DFT results

When SrCaGaTaO6 [I-4] is calculated with SevenNet-0 (machine-learned potential) (remark: doubtful: the cell and its end members may not have kept one structure), the energy of mixing from Sr2GaTaO6 and Ca2GaTaO6 in the I4/m structure is 4.749 meV/atom.